Crystal  Case  Functional  Remark  Minimum energy thermochemically required for the reaction at 0 K [eV]
gas-phase dissociative electron attachment e⁻ + HNMe2 → NMe2⁻ + H  parent molecule: dimethylamine  PBE0-D3(BJ)//ωB97X-D3(BJ)  not checked against measurements  3.38